DFT results

When InZn7Sr2 (space group P-4m2, no. 115) is calculated with r2SCAN meta-GGA, the hyperbolic window width is 0.00 eV and the average interband ε₂ between 800 and 2500 nm is 32. When CuNi3 (space group P4/mmm, no. 123) is calculated with r2SCAN meta-GGA, the formation energy from the elements is 0.03 eV atom⁻¹.